Calculated properties

At the DFT-PBEsol level, In₁₂P₆As₃Bi₂Sb (P1) shows a mixing energy relative to In₄P₂AsSb and In₄P₂AsBi in the Cm structure of 0.319 meV atom⁻¹.